Q: What does rev-vdW-DF2 give for a single Ru adatom on α-cristobalite SiO2(101) with 4.9 Si-H per nm² (including any reaction with the surface) (remark: the same calculation in r2SCAN+rVV10 missed its lab check; it reacts with the surface, and a lower structure may well be missing)?
A: The binding energy relative to the free atom (positive = bound) is 2.27 eV.

Q: What does r²SCAN give for a Ga atom (bonded to 5 O; 3.76 Å from the defect) at interstitial H (charge -1; as a hydroxyl; nearest metals Ga at 2.5 Å, In at 2.7 Å, Zn at 3.0 Å, In at 3.4 Å and In at 3.5 Å) in amorphous InGaZnO4 generated with a cooling rate of 270 K/ps (remark: such values missed their lab check; a learned potential made the glass; it may ionize in a larger cell; metals trap two of the electrons, and in HSE06 such forms are almost never as stable as charge +1)?
A: The C_Q(⁷¹Ga) is -7.3 MHz and the electric-field-gradient (EFG) asymmetry η is 0.70.

Q: What does optB88-vdW//r2SCAN+rVV10 give for the reaction Hf(NMe2)4 → Hf(NMe2)3* + NMe2* (Hf(NMe2)4 = tetrakis(dimethylamido)hafnium) at a full inhibitor layer of acetylacetone (enol) (bound by Hacac → C5H7O2* + ½ H2; 2.5 per nm²), less one molecule per cell, on bare Ru(0001) surface (1.57 nm² cell) (remark: not checked against measurements; from a constrained structure, not a true saddle; the inhibitors move aside, over an unknown barrier)?
A: The ETS − E(separated reactants) is 0.69 eV, the activation energy Ea referenced to the adsorbed state is 1.79 eV and the ETS(inhibited) − ETS(uninhibited), each at its best site is 3.25 eV.

Task: estimate the r2SCAN+rVV10 result for the reaction NH3(g) → NH2* + H* (dissociative adsorption; NH2 goes to the Si adatom and H to the Si rest atom) at an adatom and the nearest rest atom (bare Si and bare Si) on clean Si(111)-2×2 with adatoms (1.54 nm² cell) (remark: this method missed its lab check on barriers; a spin crossing wasn't calculated; the surface has already gained unpaired spins).
Answer: forward barrier from the adsorbed state 0.66 eV